First-principles data

Formula  Space group  Case  Method  Remark  E_vac − E_CBM [eV]  measured
B1 PbSe  -  (001) surface, t_film = 18.5 Å  WC  -  3.67  PbSe (Fm-3m): electron affinity 4.2 eV
NaCl-type CsF  -  (110) surface, t_film = 8.5 Å  HSE06  -  0.83  -
WMoSTe3  C2/m  two-dimensional structure, thickness 1 layer  rVV10  doubtful  3.67  -
KScSTe  R3m  (11-20) surface, 6.1 Å film  PBEsol  -  3.23  -
tetradymite-type Sb2SeTe2  -  two-dimensional structure, 3-layer slab  r2SCAN+rVV10  -  4.33  -
GeS  -  two-dimensional structure  HSE06  -  3.01  -
GaAl3PAs3  Cm  (010) surface, t_film = 10.0 Å  SCAN  -  4.45  -
akimotoite (MgSiO3)  -  (0001) surface, t_film = 13.7 Å  PBE  -  1.06  -
Al4Te2SeS  -  two-dimensional structure  PBEsol  doubtful  3.84  -
BaCO3  Pnma  (001) surface, t_film = 8.9 Å  PBE+D3  -  0.45  -
Mg2Be4P3N  Cm  (010) surface, t_film = 3.5 Å  PBEsol  -  3.02  -
delafossite CuInO2  R-3m  (11-20) surface, t_film = 6.7 Å  LDA+U  -  4.90  -